DFT results

formula & space group & system & theory & remark & result \\
\hline
gas-phase oxidative addition Rh(EtCp)(CO) + SiH2Cl2 → RhH(SiHCl2)(EtCp)(CO) & - & - & PW6B95-D3(BJ)//ωB97X-D3(BJ) & the same calculation in ωB97M-V missed its lab check on transition metals' reaction enthalpies & ΔH_rxn at 298 K -220.8 kJ mol⁻¹ \\
intermetallic RuTi & Pm-3m & gold substituting for ruthenium (AuRu), chemical potentials bounded by the elemental phases or spontaneous vacancy formation, competing compounds not considered & RPBE on r²SCAN geometries & not checked against measurements & dissolution energy of Au from bulk Au (Ru-rich) 1.54 eV; dissolution energy of Au from bulk Au (Ti-rich) 0.06 eV \\
bare p(2×2)-reconstructed Si0.5Ge0.5(100) surface with buckled dimers & - & one impact of a neutral 15 eV Ar atom, normally incident, offset 0.1 Å from the centre of the widest interatomic gap at the top, straight-line path 0.51 Å from one Ge 2.9 Å below the top and 1.52 Å from a second Ge 4.3 Å below the top, T_s = 0 K, depth positive into the host from its highest atom, negative above & r²SCAN molecular dynamics & one trajectory, not a mean & E_k(slab) after 227.3 fs 3.57 eV; E_k(slab) after 311.3 fs 5.40 eV \\
amorphous InGaO_x (In/Ga = 2/1) & - & In atom (bonded to 5 O and 1 H; to 5 O without the defect; 2.28 Å from the defect) at interstitial H (charge -1; as H on metal; nearest metals Ga at 1.6 Å, In at 2.3 Å, In at 2.9 Å, In at 3.5 Å and In at 3.6 Å) & LAK on r²SCAN geometries & such values missed their lab check, which had only other elements; a learned potential made the glass; usually not the lowest form at this charge; includes a lasting rearrangement of the glass; the sign means little, as η is near 1 & C_Q(¹¹⁵In) 279 MHz \\